First-principles data

formula & symmetry & measured & functional & result \\
\hline
Rb$_2$KH$_3$ & #71 & - & r2SCAN+rVV10 & r.m.s. amplitude of vibration of rubidium parallel to the a axis at 298 K 0.168 Å; RMS atomic displacement (Rb, b axis, 298 K) 0.164 Å; root mean square atomic displacement (Rb, ∥ c, 298 K) 0.167 Å; r.m.s. amplitude of vibration of potassium parallel to the a axis at 298 K 0.164 Å; RMS atomic displacement (K, b axis, 298 K) 0.175 Å; root mean square atomic displacement (K, ∥ c, 298 K) 0.164 Å \\
monocalcium aluminate & P2$_{1}$/m, No. 11 & CaAl2O4 (P21/c): linear thermal expansion coefficient 6.5 10⁻⁶/K (273 to 1073 K) & r²SCAN & axial thermal expansivity (1/a)(da/dT) at 300 K 7.0 ppm/K; thermal expansion coefficient along the b axis at 300 K 8.1 ppm/K; α$_{c}$(300 K) 8.6 ppm/K \\